DFT results

According to vdW-DF3-opt1, La4Y4Sc [I4/mmm] (remark: doubtful: it includes the strain energy of another functional's geometry) has a formation energy from the elements of 0.05 eV atom⁻¹.
According to r2SCAN-L, a neutral missing barium atom (v_Ba) (site 1 of 2) in Ba3Nb2TiO9 [P-3m1] (supercell size: 30 atoms) has an electronic DOS in a window of about ±0.4 eV centered on the Fermi energy of 0.189 states/eV per atom.
According to optB88-vdW, In18Ga6SbSe23 [P31m] has a theoretical HOMO-LUMO gap of 0.000 eV.
According to HSE06, a neutral missing arsenic atom (v_As) (next to 6 Rh and 3 Ti) in TiRhAs [P31m] (supercell size: 27 atoms) has an electronic DOS in a window of about ±0.4 eV centered on the Fermi energy of 0.508 states/eV per atom.